Formula	Space group	System	Functional	Remark	Result
tetragonal Ba3Y2S6	I4/mmm	-	r²SCAN	-	calculated energy band gap 1.98 eV
monoclinic ordered Mg0.25Cd0.5Zn0.25Te	Cm	ε_biax = +2% in the (001) plane, all other strains zero	GLLB-SC	-	calculated smallest valence-to-conduction band gap at the same k-point 1.658 eV
orthorhombic Cs4Sn3S3	Fmm2	-	GGA-PBEsol	-	volume per atom 39.3 Å³/atom
tetragonal lanthanum scandate (LaScO3)	I4/mcm	-	SevenNet-0 (machine-learned potential)	-	lowest optical-branch frequency at the BZ center (negative for an imaginary mode) -172.8 cm⁻¹
CuAu-ordered Ga0.5Al0.5N	P-4m2	-	r²SCAN	-	total-energy difference E − E_Pmn21 11.73 meV atom⁻¹
triclinic Re3S4Cl	P-1	biaxial ε_∥ = -1.5%, (001) plane	PBE+D3(BJ)	-	unit cell dimension a 6.249 Å; unit-cell parameter b 6.300 Å; c-axis lattice parameter 8.666 Å; volumetric mass density 7.575 g cm⁻³; average nearest-neighbour interatomic distance 2.376 Å; min. Re–1NN distance 2.334 Å
CsPt2S3	R-3m	-	BLYP	-	ΔE_f -0.84 eV/atom
Mo3WS5Se3	P3m1	-0.8% biaxial strain in the (0001) plane	PBE+D3(BJ)	-	elastic strain energy 2.099 meV atom⁻¹; mean in-plane normal stress in the tension-positive convention -2.160 GPa
cubic Ca3In	Fm-3m	-	GGA-PBE	-	lowest optical-branch frequency at the BZ center (negative for an imaginary mode) 80.39 cm⁻¹
tetragonal CdZn2O3	I-4m2	ε_biax = +1.5% in the (001) plane, all other strains zero	DFT-LDA	-	elastic strain energy 4.979 meV atom⁻¹; mean in-plane normal stress in the tension-positive convention 4.157 GPa
Ta2NbVO10	Pm	+1.5% uniaxial strain along [001]	SevenNet-l3i5 (machine-learned potential)	-	elastic strain energy 1.811 meV atom⁻¹; uniaxial stress (+ tensile, − compressive) 2.773 GPa
NbCrCN	P3m1	on the lattice of NbWCN	GGA-PBEsol	doubtful	calculated energy band gap 0.00 eV